DFT results

r²SCAN+rVV10 gives the etch step *Ir + *Br → IrBr(g) (the Ir is an adatom, and takes Br from the terrace) on Ir(111) with 1.0 Br per nm² on its terrace (1.02 nm² cell) an Ir-Br separation at the saddle point (bond formed in the reaction) of 3.22 Å, an Ir-Br distance at the transition state, a bond that the reaction breaks, shorter of two of 2.87 Å, an Ir-Br interatomic distance at the saddle point, longer of two bonds the reaction breaks of 3.40 Å and a lower bound on the magnitude of the transition-state imaginary frequency of 67 cm⁻¹.